Simulation summary

The neutral Li vacancy in tetragonal Li2CrF6 in P4_2/mnm (36 atoms/cell) was studied in r²SCAN, where its total spin magnetic moment of the cell equals 7 μB and its maximum atom-resolved spin moment equals 1.927 μB.